DFT results

When ZrW2MoSe5S3 (Pm) is calculated with rSCAN, the computed band gap is 0.00 eV.
We ran HLE16 on MgCu2In2S5 (010) (Cm) (7.9 Å thick) and found that its electron affinity is 5.19 eV.
When substitutional Sb on the Te site (Sb_{Te}) in 1T-PtTe2 (1 of 18 replaced) is calculated with vdW-DF-cx, the density of states within about 0.4 eV of the Fermi level is 0.370 states/eV per atom.
When substitutional Hf on the Ta site (Hf_{Ta}) (site 1 of 2) in Ta3Nb8 (C2/m) (11.1% Hf-doped) is calculated with DFT-PBEsol, the density of states within about 0.4 eV of the Fermi level is 1.378 states/eV per atom.